First-principles data

amorphous SiOₓ with x = 1.5 (modelled as Si44O66), reaction Si-Si + NH3 → Si-NH2 + H-Si of one molecule with one Si-Si bond, at one 2.42 Å bond picked for a low transition state, with the attacked Si bonded to 2 O and 2 Si, and the leaving Si to 2 O and 2 Si at angles of 101°, 105° and 125° to the bond, in the product by r²SCAN+rVV10 (remark: the glass is a bond-switching model) → distance of the leaving Si from the Si under attack 3.66 angstrom, Si···N separation of the attacked centre and the guest molecule's N 1.71 angstrom, distance between the N of the molecule and the transferred H 2.46 angstrom, Si(leaving)–H(transferred) distance 1.48 angstrom
a-Si:H supercell of composition H₁₂Si₁₀₈ (hydrogen atomic fraction 10%), reaction Si-Si + H2O → Si-OH + H-Si of one molecule with one Si-Si bond, at one 2.34 Å bond picked as typical, with the attacked Si bonded to 4 Si, and the leaving Si to 4 Si at angles of 106°, 106° and 109° to the bond, with the molecule beside it, before it reacts by r²SCAN+rVV10 (remark: a learned potential made the glass) → distance of the leaving Si from the Si under attack 2.37 angstrom, Si···O separation of the attacked centre and the guest molecule's O 2.83 angstrom, distance between the O of the molecule and the transferred H 0.98 angstrom, Si(leaving)–H(transferred) distance 3.06 angstrom